Computed values

HfZrO4 (Pc), Sr on Hf's site next to W on Hf's site, polar orthorhombic phase, Hf and Zr in alternate (001) planes, charge +1, spin 1/2, about C1 symmetry, nucleus: O with 2 Hf at 2.02 to 2.15 Å and 1 Zr at 2.16 Å, 4.56 Å from the atom with the most spin; r2SCAN on HSE06 geometries (remark: this charge is never the stable one; in a test radical the isotropic part was over 25% off the all-electron value); ¹⁷O hyperfine coupling (A_xx + A_yy + A_zz)/3 -4.61 MHz; ¹⁷O dipolar hyperfine coupling T (A∥ = a_iso + 2T) -4.42 MHz
cassiterite (SnO2), technetium dopant on a tin site (Tc(Sn)), charge +2, spin 1/2, about D2h symmetry, nucleus: O with 1 Tc at 1.93 Å and 2 Sn at 2.14 to 2.17 Å, 1.93 Å from the atom with the most spin, mean of 4 alike; DD-PBE0 on HSE06 geometries; ¹⁷O hyperfine coupling (A_xx + A_yy + A_zz)/3 0.57 MHz; ¹⁷O dipolar hyperfine coupling T (A∥ = a_iso + 2T) -6.65 MHz; C_Q(¹⁷O) 2.99 MHz; Voronoi spin population of the atom 0.026 electrons
m-ZrO2, vanadium dopant on a zirconium site, charge +2, spin 1/2, about C1 symmetry, nucleus: O with 3 Zr at 2.05 to 2.16 Å, 2.61 Å from the atom with the most spin; PBEsol on HSE06 geometries (remark: a lower, rearranged state exists); ¹⁷O hyperfine coupling (A_xx + A_yy + A_zz)/3 -8.86 MHz; ¹⁷O dipolar hyperfine coupling T (A∥ = a_iso + 2T) -19.6 MHz; C_Q(¹⁷O) -1.55 MHz; Voronoi spin population of the atom 0.127 electrons
wurtzite ZnO (P63mc), Ag on Zn's site next to interstitial Li, charge +1, spin 1/2, about Cs symmetry, nucleus: O with 3 Zn at 1.96 to 2.03 Å and 1 Ag at 2.04 Å, 2.04 Å from the atom with the most spin; HSE; ¹⁷O hyperfine coupling (A_xx + A_yy + A_zz)/3 -20.8 MHz; ¹⁷O dipolar hyperfine coupling T (A∥ = a_iso + 2T) -27.8 MHz; C_Q(¹⁷O) -2.28 MHz; η_Q 0.27; Voronoi spin population of the atom 0.163 electrons; s-orbital spin population in the atom's PAW sphere 0.004 electrons
HfO2 (Pca21, No. 29), pair made of an oxygen vacancy and a fluorine dopant on an oxygen site (V(O)–F(O)), charge 0, spin 1/2, on the O site with 3 Hf at a mean 2.10 Å and the O site with 4 Hf at a mean 2.18 Å, about C1 symmetry, nucleus: O with 3 Hf at 2.03 to 2.12 Å, 4.37 Å from the atom with the most spin; DD-PBE0 on HSE06 geometries (remark: the electron may be partly the host's own); ¹⁷O hyperfine coupling (A_xx + A_yy + A_zz)/3 -5.97 MHz; ¹⁷O dipolar hyperfine coupling T (A∥ = a_iso + 2T) -1.87 MHz; C_Q(¹⁷O) 1.45 MHz; Voronoi spin population of the atom 0.028 electrons
corundum (Al2O3), beryllium dopant on an aluminum site (Be(Al)), charge 0, spin 1/2, about C1 symmetry, nucleus: O with 3 Al at 1.79 to 1.86 Å, 2.7 Å from the atom with the most spin; PBEsol on HSE06 geometries; ¹⁷O hyperfine coupling (A_xx + A_yy + A_zz)/3 -1.34 MHz; ¹⁷O dipolar hyperfine coupling T (A∥ = a_iso + 2T) -5.97 MHz; C_Q(¹⁷O) 3.37 MHz; Voronoi spin population of the atom 0.038 electrons
rutile TiO2 (P42/mnm, No. 136), pair made of a magnesium dopant on a titanium site and a magnesium dopant on a titanium site (Mg(Ti)–Mg(Ti)), charge -1, spin 1/2, about C1 symmetry, nucleus: O with 1 O at 1.32 Å, 2 Mg at 2.03 to 2.25 Å and 1 Ti at 2.56 Å, 1.32 Å from the atom with the most spin; r2SCAN on HSE06 geometries (remark: this charge is never the stable one; in a test radical the isotropic part was over 25% off the all-electron value); ¹⁷O hyperfine coupling (A_xx + A_yy + A_zz)/3 -60.0 MHz; ¹⁷O dipolar hyperfine coupling T (A∥ = a_iso + 2T) -76.1 MHz
α-quartz GeO2 (P3121), Hf on Ge's site next to P on Ge's site, charge 0, spin 1/2, about C1 symmetry, nucleus: O with 2 Ge at 1.73 to 1.79 Å, 1.79 Å from the atom with the most spin, the higher in isotropic coupling's size of 2 such; r2SCAN on HSE06 geometries (remark: this charge is never the stable one; in a test radical the isotropic part was over 25% off the all-electron value); ¹⁷O hyperfine coupling (A_xx + A_yy + A_zz)/3 -130 MHz; ¹⁷O dipolar hyperfine coupling T (A∥ = a_iso + 2T) -11.3 MHz
α-quartz SiO2 (P3221), Hf on Si's site next to Zr on Si's site, charge +1, spin 1/2, about C1 symmetry, nucleus: O with 1 Hf at 2.08 Å and 1 Zr at 2.19 Å, with the most spin; r2SCAN on HSE06 geometries (remark: in a test radical the isotropic part was over 25% off the all-electron value); ¹⁷O hyperfine coupling (A_xx + A_yy + A_zz)/3 -90.6 MHz; ¹⁷O dipolar hyperfine coupling T (A∥ = a_iso + 2T) -122 MHz
monoclinic Ga2O3, pair made of a calcium dopant on a gallium site and a beryllium dopant on a gallium site (Ca(Ga)–Be(Ga)), charge -1, spin 1/2, on the Ga site with 4 O at a mean 1.84 Å and the Ga site with 6 O at a mean 2.00 Å, about C1 symmetry, nucleus: O with 1 Be at 1.73 Å, 1 Ga at 2.06 Å and 1 Ca at 2.33 Å, with the most spin; PBEsol on HSE06 geometries; ¹⁷O hyperfine coupling (A_xx + A_yy + A_zz)/3 -26.2 MHz; ¹⁷O dipolar hyperfine coupling T (A∥ = a_iso + 2T) -95.9 MHz; C_Q(¹⁷O) -10.1 MHz; Voronoi spin population of the atom 0.655 electrons
cubic Y2O3 (Ia-3), Ca on Y's site, charge 0, spin 1/2, on the Y site with 6 O at a mean 2.28 Å, about C1 symmetry, nucleus: O with 4 Y at 2.27 to 2.35 Å, 2.82 Å from the atom with the most spin; PBEsol on HSE06 geometries (remark: a lower, rearranged state exists); ¹⁷O hyperfine coupling (A_xx + A_yy + A_zz)/3 -5.25 MHz; ¹⁷O dipolar hyperfine coupling T (A∥ = a_iso + 2T) -15.5 MHz; C_Q(¹⁷O) -1.86 MHz; Voronoi spin population of the atom 0.103 electrons
MgO, pair made of a titanium dopant on a magnesium site and a gallium dopant on a magnesium site (Ti(Mg)–Ga(Mg)), charge 0, spin 1/2, about C2v symmetry, nucleus: O with 5 Mg at 2.10 to 2.14 Å and 1 Ti at 2.11 Å, 2.11 Å from the atom with the most spin, mean of 2 alike; DD-PBE0 on HSE06 geometries (remark: this charge is never the stable one); ¹⁷O hyperfine coupling (A_xx + A_yy + A_zz)/3 -1.06 MHz; ¹⁷O dipolar hyperfine coupling T (A∥ = a_iso + 2T) -4.21 MHz; C_Q(¹⁷O) 1.06 MHz; Voronoi spin population of the atom 0.029 electrons